Simulation summary

Calculations on the reaction TiN* → Ti* + N* on N/Ti-terminated TiN(100) with RPBE//rev-vdW-DF2 yield an activation barrier from the adsorbed reactant of 3.23 eV.

Calculations on the reaction Al(N(CH3)2)F2* → Al(N(CH3)2)F* + F* on Al/Ni-terminated NiAl(110) with rev-vdW-DF2 (remark: this method missed its lab check) yield an activation barrier from the adsorbed reactant of 0.78 eV and an energy of the transition state relative to the gas-phase reactant of -1.51 eV.